crystal & space group & case & theory & remark & result \\
\hline
orthorhombic Ru$_2$Ni$_3$Al$_2$Si$_3$ & Amm2 & - & revTPSS & doubtful: it includes the strain energy of another functional's geometry & formation energy -0.65 eV/atom \\
CeNiB4 & I4/mmm & neutral Ce vacancy (20-fold site), 24-atom cell, from the pure elements & SevenNet-0 (machine-learned potential) & - & formation energy 4.87 eV \\
Rb8SiGeO8 & P1 & - & DFT (r2SCAN) & - & energy of mixing from Rb4SiO4 and Rb4GeO4 in the P-1 structure 0.873 meV/atom \\
rhombohedral Pt$_2$NiIn$_4$(10$\bar{1}$1) surface & R$\bar{3}$m & 7.2 Å thin film & DFT-LDA & doubtful: it includes the strain energy of another functional's geometry & surface energy 1.08 J/m2 \\
HfPd2Au & P4/mmm & - & TM & doubtful: it includes the strain energy of another functional's geometry & formation energy -0.63 eV/atom \\
monoclinic Pb$_4$Sn$_2$S$_2$Te$_3$Se & Cm & - & DFT (PBEsol) & - & density 7.569 g/cm³; mean distance to the nearest neighbour 2.989 Å; lattice constant a 22.57 Å; lattice constant b 4.347 Å; lattice constant c 7.554 Å; β of the conventional cell 109.5 ° \\
triclinic Sc$_2$Bi$_3$SbTe$_9$ & P1 & neutral tellurium-on-scandium antisite (Te$_{Sc}$) (site 2 of 2), cell size N$_{atoms}$ = 30 & rVV10 & - & calculated gap between filled and empty levels 0.000 eV \\
monoclinic Ga$_2$AlAs$_3$ & Cc & - & DFT-LDA & doubtful: it includes the strain energy of another functional's geometry & formation energy -0.35 eV/atom \\
NaCl-type YP & - & tellurium substituting for phosphorus (Te$_{P}$), substitution level 1/16 & MS-PBEl & - & substitution energy 0.29 eV \\
rhombohedral YBi$_3$C$_6$N$_{12}$ & R3 & - & DFT (r2SCAN) & - & volume 17.5 Å³/atom \\
cubic CmPd$_3$ & Pm$\bar{3}$m & neutral palladium substituting for Cm (Pd$_{Cm}$), Cm-rich limit, supercell of 32 atoms & AM05 & doubtful: it includes the strain energy of another functional's geometry & formation energy 4.98 eV \\
FeAu$_4$ & - & (101) film, thickness ≈ 8 Å, indexed as {551} in the underlying cubic cell, Hg substituted for the outermost Au & rMS-RPBEl & - & density of states within about 0.2 eV of the Fermi level 0.477 states/eV per atom; spin polarisation near the Fermi level -31.94 %; largest spin moment on one atom 3.110 μB \\
orthorhombic SrAu$_2$SnSe$_4$ & I222 & - & DFT (PBEsol) & - & calculated smallest direct gap 0.419 eV \\
monoclinic GdS$_2$(001) surface & P2$_1$/c & 3.9 Å thin film & hybrid DFT (HSE06) & - & ionization potential 6.76 eV \\
monoclinic Co$_3$TlInO$_8$ & Cm & - & DFT (r2SCAN) & - & density of states within about 0.4 eV of the Fermi level 0.507 states/eV per atom; spin polarisation near the Fermi level -44.53 %; shear modulus (Hill average) 54.99 GPa; Young's modulus (Hill average) 149.7 GPa; largest spin moment on one atom 0.326 μB; energy of mixing from Co3In2O8 and Co3Tl2O8 in the C2/m structure 4.758 meV/atom \\
tetragonal NaGaO$_2$ & I$\bar{4}$2d & lithium substituting for sodium (Li$_{Na}$), substitution level 1/8 & PET-OMAD-S (machine-learned potential) & - & substitution energy -0.26 eV \\